the gas-phase dissociative ionization e⁻ + InOI → InO + I⁺ + 2 e⁻ by r²SCAN-D4//ωB97X-D3(BJ) (remark: not checked against measurements) => minimum energy thermochemically required for the reaction at 0 K 12.70 eV
electron-impact ion-pair formation from gas-phase SnF2Br2 giving SnF2Br⁺ and Br⁻ by r²SCAN-D4//ωB97X-D3(BJ) (remark: not checked against measurements) => minimum energy thermochemically required for the reaction at 0 K 9.03 eV
the gas-phase dissociative electron attachment e⁻ + AlMe2(NSi2H6) → AlMe(NSi2H6) + CH3⁻ by B2GP-PLYP-D3(BJ)//ωB97X-D3(BJ) (remark: not checked against measurements) => minimum energy thermochemically required for the reaction at 0 K 3.54 eV
gas-phase electron-impact dissociative ionization Ba(OH) + e⁻ → OH⁺ + Ba + 2e⁻ by PBE0-D3(BJ)//ωB97X-D3(BJ) (remark: not checked against measurements) => minimum energy thermochemically required for the reaction at 0 K 17.49 eV
the gas-phase dissociative electron attachment e⁻ + SiFI → SiF + I⁻ by B2GP-PLYP-D3(BJ)//ωB97X-D3(BJ) (remark: not checked against measurements) => minimum energy thermochemically required for the reaction at 0 K 0.15 eV
dissociative electron capture by C(OH) in the gas phase to form C⁻ and OH by PBE0-D3(BJ)//ωB97X-D3(BJ) (remark: not checked against measurements) => minimum energy thermochemically required for the reaction at 0 K 4.23 eV
the gas-phase ion-pair formation e⁻ + NbF5(PH3) → NbF5⁻ + PH3⁺ + e⁻ by ωB97M-V//ωB97X-D3(BJ) (remark: not checked against measurements) => minimum energy thermochemically required for the reaction at 0 K 8.35 eV
the gas-phase ion-pair formation e⁻ + SiH3(NHMe) → SiH3⁻ + NHMe⁺ (rearranged) + e⁻ by PBE0-D3(BJ)//ωB97X-D3(BJ) (remark: not checked against measurements) => minimum energy thermochemically required for the reaction at 0 K 8.65 eV
dissociative attachment process e + PF4 → F⁻ + PF3 in the gas phase by ωB97M-V//ωB97X-D3(BJ) (remark: not checked against measurements) => minimum energy thermochemically required for the reaction at 0 K -1.03 eV
gas-phase EI fragmentation pathway BCl2(NCO) + e⁻ → BCl(NCO) + Cl⁺ + 2e⁻ by r²SCAN-D4//ωB97X-D3(BJ) (remark: not checked against measurements) => minimum energy thermochemically required for the reaction at 0 K 17.95 eV
gas-phase dissociative ionization e⁻ + Mo(NtBu) → Mo⁺ + NtBu + 2 e⁻ by ωB97M-V//ωB97X-D3(BJ) (remark: not checked against measurements; unsure, as CCSD(T) disagrees; a ground state's spin is unsure) => minimum energy thermochemically required for the reaction at 0 K 10.25 eV
dissociative attachment process e + MoOClI → O⁻ + MoClI in the gas phase by r²SCAN-D4//ωB97X-D3(BJ) (remark: not checked against measurements) => minimum energy thermochemically required for the reaction at 0 K 5.24 eV
gas-phase dissociative ionization e⁻ + ScCl3(OMe2) → ScCl3 + Me2O⁺ + 2 e⁻ by r²SCAN-D4//ωB97X-D3(BJ) (remark: not checked against measurements) => minimum energy thermochemically required for the reaction at 0 K 10.93 eV
the gas-phase dissociative electron attachment e⁻ + CH2Br2 → CH2Br⁻ + Br by r²SCAN-D4//ωB97X-D3(BJ) (remark: not checked against measurements) => minimum energy thermochemically required for the reaction at 0 K 1.92 eV
gas-phase dissociative ionization e⁻ + SiCl2(NHMe2) → SiCl2⁺ + HNMe2 + 2 e⁻ by r²SCAN-D4//ωB97X-D3(BJ) (remark: not checked against measurements) => minimum energy thermochemically required for the reaction at 0 K 10.55 eV
gas-phase dissociative ionization e⁻ + ZnEt(NHMe) → ZnEt + NHMe⁺ (rearranged) + 2 e⁻ by ωB97M-V//ωB97X-D3(BJ) (remark: not checked against measurements) => minimum energy thermochemically required for the reaction at 0 K 9.12 eV